Calculated properties

Within GW (G0W0@PBE), O3-NaScO$_2$ is found to have a calculated smallest direct gap of 6.920 eV. Cd$_4$Te$_3$Se [#215] (+0.5% equibiaxial strain in (111)) was studied in revPBE, where its calculated smallest direct gap equals 0.545 eV. Li$_2$SnWO$_6$ [#83] was studied in HSE06, where its calculated smallest direct gap equals 3.727 eV. Within HSE06@PBE, Na2H3CO4F [P21/m] (+2% biaxial strain in the (010) plane, other dimensions held) is found to have a calculated smallest direct gap of 7.021 eV. cubic PbF$_2$ was studied in PBE, where its calculated smallest direct gap equals 4.562 eV. In the lab, it shows a band gap of 5.0 eV (cubic). Within HSE06@PBE, spinel MgGa2O4 [Fd-3m] (-1% biaxial strain in the (001) plane) is found to have a calculated smallest direct gap of 4.726 eV. ZrHfO$_4$ [#166] was studied in PBEsol, where its calculated smallest direct gap equals 3.620 eV. 1T-SnSe2 [P-3m1] (+3% shear strain between [1-100] and [11-20]) was studied in LDA (remark: doubtful: the gap is so narrow that the bands may be crossed or inverted), where its calculated smallest direct gap equals 0.697 eV. When unstrained SnSe2 (CdI2 type, P-3m1) is measured, the smallest direct gap is 1.97 eV (single crystal, 77 K, allowed direct transitions, optical absorption edge). Within HSE06, ScBiSe$_2$Te [#160] is found to have a calculated smallest direct gap of 1.464 eV. Within HSE06@PBE, a 2D form of MoS$_3$ is found to have a calculated smallest direct gap of 2.422 eV. Within HSE06@PBE, B3 AlSb (+1% equibiaxial strain in (111)) is found to have a calculated smallest direct gap of 1.981 eV. Experimentally, unstrained AlSb (zincblende, F-43m) has a smallest direct gap of 2.3 eV (295 K, critical point E0, electroreflectance). HfO$_2$ [#29] was studied in mBJ, where its calculated smallest direct gap equals 6.185 eV. In the lab, HfO2 (phase not stated) shows a smallest direct gap of 5.9 eV. pyrochlore Lu$_2$Zr$_2$O$_7$ [#227] was studied in LDA, where its calculated smallest direct gap equals 2.232 eV. Within HSE06@PBE, Li3PS4 [I-42m] (+1.5% biaxial strain in the (110) plane) is found to have a calculated smallest direct gap of 3.864 eV. LaSi2NbO8 [I-4m2] was studied in HSE06, where its calculated smallest direct gap equals 3.835 eV. Within HSE06@PBE, BaMgS2 [R-3m] is found to have a calculated smallest direct gap of 3.561 eV. Within PBE, CaTiO3 [P4mm] (on the lattice of PbTiO3) is found to have a calculated smallest direct gap of 2.868 eV. In experiments on unstrained CaTiO3 (orthorhombic perovskite, Pnma), the smallest direct gap is 3.5 eV (Gamma-Gamma, approximate). Within HSE06@PBE, GeBr$_4$ [#215] (+4.5% biaxial strain in (001), no Poisson relaxation) is found to have a calculated smallest direct gap of 3.786 eV. Within HSE06@PBE, GeSi$_2$N$_4$ [#6] (ε_[001] = -2%, uniaxial) is found to have a calculated smallest direct gap of 5.010 eV. Within r²SCAN+D4, low-temperature Li$_3$AsO$_4$ is found to have a calculated smallest direct gap of 4.896 eV. Within HSE06, a 2D form of WMo$_2$S$_6$ (isotropic in-plane strain of +2.4%) is found to have a calculated smallest direct gap of 1.567 eV. PbSb2O6 [P-31m] was studied in HSE06, where its calculated smallest direct gap equals 3.597 eV. Within revPBE, GeSiO$_4$ [#65] (+2% biaxial strain in (100), no Poisson relaxation) is found to have a calculated smallest direct gap of 2.538 eV. Bi$_2$O$_2$Se [#139] (ε_[001] = +1.5%, uniaxial) was studied in LDA (VWN), where its calculated smallest direct gap equals 1.250 eV.